Calculated properties

According to r²SCAN+rVV10, Sr5As2S2 [P21/c, #14] has a theoretical density of 4.13 g cm⁻³, a ΔE vs. competing phases of 17 meV atom⁻¹ and a cohesive energy of 4.29 eV/atom.
At the r²SCAN+rVV10 level, SnSiO4 [Cmcm, #63] shows a theoretical density of 5.03 g cm⁻³, a ΔE vs. competing phases of 114 meV atom⁻¹ and a cohesive energy of 5.67 eV/atom.
According to r2SCAN meta-GGA, WSc [P2/c, #13] has a theoretical density of 9.31 g cm⁻³, a ΔE vs. competing phases of 171 meV atom⁻¹, a cohesive energy of 5.83 eV/atom and a density of states at the Fermi energy of 0.77 per eV per atom.
According to r2SCAN meta-GGA, IrBa3O6 [C2/m, #12] has a theoretical density of 6.91 g cm⁻³, a ΔE vs. competing phases of 10 meV atom⁻¹ and a cohesive energy of 5.25 eV/atom.
At the r2SCAN meta-GGA level, Ru5B2 [P63/mmc] shows a theoretical density of 10.77 g cm⁻³, a cohesive energy of 6.39 eV/atom and a density of states at the Fermi energy of 0.723 per eV per atom.
At the r²SCAN+U level, Ni3IrO5 [P21/c] shows a theoretical density of 8.59 g cm⁻³, a ΔE vs. competing phases of 67 meV atom⁻¹ and a density of states at the Fermi energy of 0.16 per eV per atom.
According to r2SCAN meta-GGA, Cu2Nb2B [P4/mbm, #127] has a theoretical density of 8.25 g cm⁻³, a ΔE vs. competing phases of 225 meV atom⁻¹, a cohesive energy of 5.51 eV/atom and a density of states at the Fermi energy of 0.76 per eV per atom.
According to r2SCAN meta-GGA, In3YO6 [P31m, #157] has a theoretical density of 6.47 g cm⁻³, a ΔE vs. competing phases of 53 meV atom⁻¹ and a cohesive energy of 5.14 eV/atom.
According to r²SCAN+rVV10, iridium trioxide [R-3c, #167] has a theoretical density of 9.53 g cm⁻³, a cohesive energy of 4.69 eV/atom and a density of states at the Fermi energy of 0.429 per eV per atom.
At the r²SCAN+U level, NiSi2O5 [Pbcm] shows a theoretical density of 3.44 g cm⁻³ and a ΔE vs. competing phases of 48 meV atom⁻¹.
At the r2SCAN meta-GGA level, MoScAgO5 [P-4, #81] shows a theoretical density of 3.42 g cm⁻³, a ΔE vs. competing phases of 74 meV atom⁻¹ and a cohesive energy of 5.60 eV/atom.
At the r2SCAN meta-GGA level, Mo2HfO6 [Pbcn, #60] shows a theoretical density of 7.55 g cm⁻³, a ΔE vs. competing phases of 41 meV atom⁻¹, a cohesive energy of 6.48 eV/atom and a density of states at the Fermi energy of 0.15 per eV per atom.
According to r2SCAN meta-GGA, Be11Ni2 [I-43m, #217] has a theoretical density of 3.31 g cm⁻³, a cohesive energy of 4.16 eV/atom and a density of states at the Fermi energy of 0.097 per eV per atom.
At the r2SCAN meta-GGA level, spinel MgY2S4 [Fd-3m, #227] shows a theoretical density of 3.17 g cm⁻³, a ΔE vs. competing phases of 11 meV atom⁻¹ and a cohesive energy of 5.30 eV/atom. Experimentally, MgY2S4 (α, Yb3S4 type, Pnma) has a density of 3.64 g/cm³ (low-temperature modification, X-ray).
At the r²SCAN+rVV10 level, Ca2Bi2SiO12P2 [P1, #1] shows a theoretical density of 4.87 g cm⁻³, a ΔE vs. competing phases of 108 meV atom⁻¹ and a cohesive energy of 5.47 eV/atom.
According to r²SCAN+U, NiMgLa2O5 [C2/c, #15] has a theoretical density of 6.39 g cm⁻³ and a ΔE vs. competing phases of 98 meV atom⁻¹.
According to r2SCAN meta-GGA, BeZn4O5 [P21, #4] has a theoretical density of 5.51 g cm⁻³ and a ΔE vs. competing phases of 28 meV atom⁻¹.
At the r²SCAN+rVV10 level, 2H-molybdenum disulfide shows a theoretical density of 4.90 g cm⁻³, a ΔE vs. competing phases of -258 meV atom⁻¹ and a cohesive energy of 5.04 eV/atom. Experimentally, MoS2 (P63/mmc) has a density of 5 g/cm³ (molybdenite) and a cohesive energy of 5.18 eV per atom.
At the r²SCAN+rVV10 level, Hf2Se5 [R-3m, #166] shows a theoretical density of 7.17 g cm⁻³, a ΔE vs. competing phases of 256 meV atom⁻¹, a cohesive energy of 4.92 eV/atom and a density of states at the Fermi energy of 0.55 per eV per atom.
At the r2SCAN meta-GGA level, TaCuBa2Te5 [P21/c, #14] shows a theoretical density of 5.77 g cm⁻³, a ΔE vs. competing phases of 57 meV atom⁻¹ and a cohesive energy of 4.11 eV/atom.
According to r2SCAN meta-GGA, TiTcO4 [I41md] has a theoretical density of 5.40 g cm⁻³, a ΔE vs. competing phases of 10 meV atom⁻¹ and a cohesive energy of 6.19 eV/atom.
According to r2SCAN meta-GGA, LiAgGeO2 [Iba2] has a theoretical density of 5.41 g cm⁻³, a ΔE vs. competing phases of 154 meV atom⁻¹ and a cohesive energy of 4.20 eV/atom.
According to r2SCAN meta-GGA, CdCo4Zr [F-43m, #216] has a theoretical density of 8.84 g cm⁻³, a cohesive energy of 4.39 eV/atom and a density of states at the Fermi energy of 1.131 per eV per atom.
According to r2SCAN meta-GGA, Co2Ga3 [P4/mmm] has a theoretical density of 7.90 g cm⁻³, a ΔE vs. competing phases of 70 meV atom⁻¹, a cohesive energy of 3.72 eV/atom and a density of states at the Fermi energy of 0.39 per eV per atom.